We ran r2SCAN+rVV10 on the band of the bend of OH bonded to Hf (mixed with the torsion of OH bonded to Si; one mode per cell) at the reacting site before the step O-HfCl2(OH)* + H2O → O-HfCl(OH)2* + HCl (earlier: HfCl4 binds at O-H and loses Cl as HCl, then H2O replaces the grafted group's Cl with OH, releasing HCl) on α-cristobalite SiO₂(101) surface with 4.9 single silanol groups per nm² (1.6 nm² cell) (remark: such values missed their lab check in r2SCAN+rVV10) and found that its harmonic frequency ω is 635 cm-1 and its ν̃_harm with H replaced by ²H is 473 cm-1.